DFT results

* glassy In2O3, In atom (bonded to 5 O; to 6 O without the defect; 2.83 Å from the defect) at interstitial H (charge -1; as H on metal; nearest metals In at 2.0 Å, In at 2.1 Å, In at 2.4 Å, In at 2.8 Å and In at 3.3 Å): r2SCAN (remark: such values missed their lab check, which had only other elements; a learned potential made the glass; usually not the lowest form at this charge) ¹¹⁵In quadrupole coupling C_Q (eQV_zz/h) 227 MHz, η (EFG) 0.51
* indium gallium oxide (amorphous, 2 In per 1 Ga), In atom (bonded to 4 O; to 5 O without the defect; 2.57 Å from the defect) at an O vacancy holding two H (charge +2; as one H on metal and a hydroxyl; the missing O was bonded to 4 In; nearest metals In at 2.1 Å, In at 2.2 Å, In at 2.5 Å, In at 2.6 Å and Ga at 3.6 Å): r2SCAN (remark: such values missed their lab check, which had only other elements; a learned potential made the glass; the sign means little, as η is near 1) ¹¹⁵In quadrupole coupling C_Q (eQV_zz/h) -265 MHz, η (EFG) 0.90
* indium gallium oxide (amorphous, 1 In per 1 Ga), In atom (bonded to 5 O; 3.96 Å from the defect) at interstitial H (charge -1; as H on metal; nearest metals Ga at 1.7 Å, In at 1.9 Å, Ga at 2.9 Å, Ga at 3.0 Å and In at 3.5 Å): HSE06 on r2SCAN geometries (remark: such values missed their lab check, which had only other elements; a learned potential made the glass; usually not the lowest form at this charge) ¹¹⁵In quadrupole coupling C_Q (eQV_zz/h) 303 MHz
* indium zinc oxide (amorphous, 5 In per 1 Zn), In atom (bonded to 6 O at 2.04 to 2.41 Å), undefected host, quenched structure no. 7: LAK on r2SCAN geometries (remark: such values missed their lab check, which had only other elements; a learned potential made the glass) ¹¹⁵In quadrupole coupling C_Q (eQV_zz/h) -288 MHz
* indium zinc oxide (amorphous, 2 In per 1 Zn), In atom (bonded to 6 O at 2.12 to 2.35 Å), undefected host, quenched structure no. 5: LAK on r2SCAN geometries (remark: such values missed their lab check, which had only other elements; a learned potential made the glass) ¹¹⁵In quadrupole coupling C_Q (eQV_zz/h) 131 MHz
* amorphous In-Ga-Zn oxide (In:Ga:Zn = 2:1:3), In atom (neighbours O at 2.10, 2.14, 2.15 and 2.20 Å; H at 1.84 Å; nearest metal Zn at 3.00 Å; 1.84 Å from the defect) at interstitial H (charge -1; as H on metal; nearest metals In at 1.8 Å, Ga at 1.9 Å, Zn at 2.5 Å, Zn at 3.2 Å and In at 3.3 Å): LAK on r2SCAN geometries (remark: such values missed their lab check, which had only other elements; a learned potential made the glass; usually not the lowest form at this charge; includes a lasting rearrangement of the glass) ¹¹⁵In quadrupole coupling C_Q (eQV_zz/h) 313 MHz, η (EFG) 0.25
* amorphous In-Ga-Zn oxide (In:Ga:Zn = 2:3:1), In atom (bonded to 6 O; 3.12 Å from the defect) at an O vacancy holding two H (charge 0; as two H on metals; the missing O was bonded to 1 In and 2 Ga; nearest metals In at 1.9 Å, Ga at 2.0 Å, Ga at 2.5 Å, Ga at 3.2 Å and Ga at 3.6 Å): LAK on r2SCAN geometries (remark: such values missed their lab check, which had only other elements; a learned potential made the glass; includes a lasting rearrangement of the glass) ¹¹⁵In quadrupole coupling C_Q (eQV_zz/h) -69 MHz
* indium zinc oxide (amorphous, 1 In per 1 Zn), In atom (bonded to 4 O; 3.74 Å from the defect) at an O vacancy (charge 0; the missing O was bonded to 3 In and 1 Zn; nearest metals Zn at 1.6 Å, In at 2.0 Å, In at 2.0 Å, In at 2.9 Å and In at 3.1 Å): r2SCAN (remark: such values missed their lab check, which had only other elements; a learned potential made the glass) ¹¹⁵In quadrupole coupling C_Q (eQV_zz/h) 248 MHz, η (EFG) 0.19
* amorphous In-Ga-Zn oxide (In:Ga:Zn = 4:1:1), In atom (bonded to 6 O; 3.63 Å from the defect) at an O vacancy (charge 0; the missing O was bonded to 4 In; nearest metals In at 1.6 Å, In at 1.9 Å, In at 2.0 Å, In at 2.7 Å and In at 3.6 Å): r2SCAN (remark: such values missed their lab check, which had only other elements; a learned potential made the glass) ¹¹⁵In quadrupole coupling C_Q (eQV_zz/h) -240 MHz, η (EFG) 0.71
* amorphous In-Zn oxide (In:Zn = 1:3), In atom (bonded to 6 O at 2.05 to 2.43 Å), defect-free, quenched sample 6: r2SCAN with semicore states (remark: such values missed their lab check, which had only other elements; a learned potential made the glass; the sign means little, as η is near 1) ¹¹⁵In quadrupole coupling C_Q (eQV_zz/h) 215 MHz
* amorphous In-Ga-Zn-O (In:Ga:Zn = 10:1:1), In atom (neighbours O at 2.14, 2.25, 2.25, 2.41 and 2.57 Å; H at 1.75 Å; nearest metal Zn at 3.06 Å; 1.75 Å from the defect) at an O vacancy holding one H (charge -1; as H on metal; the missing O was bonded to 4 In; nearest metals In at 2.0 Å, In at 2.5 Å, In at 2.5 Å, Ga at 2.7 Å and In at 3.2 Å): r2SCAN (remark: such values missed their lab check, which had only other elements; a learned potential made the glass; it may ionize in a larger cell; metals trap two of the electrons, and in HSE06 such forms are almost never as stable as charge +1; includes a lasting rearrangement of the glass) ¹¹⁵In quadrupole coupling C_Q (eQV_zz/h) -437 MHz, η (EFG) 0.29
* indium gallium oxide (amorphous, 3 In per 1 Ga), In atom (bonded to 5 O; to 6 O without the defect; 2.51 Å from the defect) at an O vacancy holding two H (charge +2; as one H on metal and a hydroxyl; the missing O was bonded to 4 In; nearest metals In at 2.2 Å, In at 2.2 Å, In at 2.2 Å, In at 2.7 Å and In at 3.8 Å): r2SCAN (remark: such values missed their lab check, which had only other elements; a learned potential made the glass) ¹¹⁵In quadrupole coupling C_Q (eQV_zz/h) 302 MHz, η (EFG) 0.33
* amorphous In-Ga-Zn-O (In:Ga:Zn = 3:2:1), In atom (bonded to 6 O at 2.10 to 2.29 Å), undefected host, quenched structure no. 7: LAK on r2SCAN geometries (remark: such values missed their lab check, which had only other elements; a learned potential made the glass) ¹¹⁵In quadrupole coupling C_Q (eQV_zz/h) -161 MHz
* amorphous In-Ga-Zn oxide (In:Ga:Zn = 3:1:1), In atom (bonded to 6 O at 2.12 to 2.32 Å), defect-free, quenched sample 5: LAK on r2SCAN geometries (remark: such values missed their lab check, which had only other elements; a learned potential made the glass) ¹¹⁵In quadrupole coupling C_Q (eQV_zz/h) 128 MHz
* amorphous InGaZnO4 of low density (4.75 g/cm³), In atom (bonded to 5 O; 3.94 Å from the defect) at an O vacancy holding one H (charge -1; as H on metal; the missing O was bonded to 2 In, 1 Ga and 1 Zn; nearest metals In at 1.7 Å, Ga at 2.0 Å, In at 2.4 Å, Zn at 2.7 Å and Zn at 3.4 Å): r2SCAN (remark: such values missed their lab check, which had only other elements; a learned potential made the glass; it may ionize in a larger cell; metals trap two of the electrons, and in HSE06 such forms are almost never as stable as charge +1) ¹¹⁵In quadrupole coupling C_Q (eQV_zz/h) -200 MHz, η (EFG) 0.13
* indium zinc oxide (amorphous, 1 In per 2 Zn), In atom (bonded to 6 O at 2.08 to 2.25 Å), undefected host, quenched structure no. 5: r2SCAN with semicore states (remark: such values missed their lab check, which had only other elements; a learned potential made the glass) ¹¹⁵In quadrupole coupling C_Q (eQV_zz/h) -165 MHz
* amorphous In-Ga-Zn oxide (In:Ga:Zn = 5:1:3), In atom (neighbours O at 2.12, 2.12, 2.16, 2.19, 2.33 and 2.46 Å; nearest metal Zn at 3.23 Å; 3.67 Å from the defect) at interstitial H (charge +1; as a hydroxyl; nearest metals Ga at 2.3 Å, In at 2.5 Å, Ga at 2.8 Å, In at 2.9 Å and Zn at 3.0 Å): LAK on r2SCAN geometries (remark: such values missed their lab check, which had only other elements; a learned potential made the glass; includes a lasting rearrangement of the glass) ¹¹⁵In quadrupole coupling C_Q (eQV_zz/h) 218 MHz, η (EFG) 0.74
* amorphous In-Ga-Zn-O (In:Ga:Zn = 1:4:1), In atom (bonded to 6 O; 3.37 Å from the defect) at an O vacancy holding one H (charge -1; as H on metal; the missing O was bonded to 1 In, 1 Ga and 2 Zn; nearest metals Zn at 1.9 Å, Zn at 2.0 Å, Ga at 2.2 Å, In at 2.2 Å and Ga at 3.4 Å): LAK on r2SCAN geometries (remark: such values missed their lab check, which had only other elements; a learned potential made the glass; metals trap two of the electrons, and in HSE06 such forms are almost never as stable as charge +1; includes a lasting rearrangement of the glass; the sign means little, as η is near 1) ¹¹⁵In quadrupole coupling C_Q (eQV_zz/h) -243 MHz
* amorphous In-Ga-Zn-O (In:Ga:Zn = 1:1:2), In atom (bonded to 5 O at 2.07 to 2.20 Å), undefected host, quenched structure no. 7: LAK on r2SCAN geometries (remark: such values missed their lab check, which had only other elements; a learned potential made the glass) ¹¹⁵In quadrupole coupling C_Q (eQV_zz/h) 126 MHz